Compound, Case, Theory, Remark, "Isotropic aggregate bulk modulus, (KV + KR)/2 [GPa]", VRH shear modulus [GPa]
gallium- and scandium-doped Pca2_1 Hf0.5Zr0.5O2 with the two dopants on 3.12% and 3.12% of the cation sites respectively and 1.56% of the O sites vacant for charge compensation, "stress-free, one quasi-random Hf15Zr15GaScO63 cell", r2SCAN+rVV10, not checked against measurements, 213, 103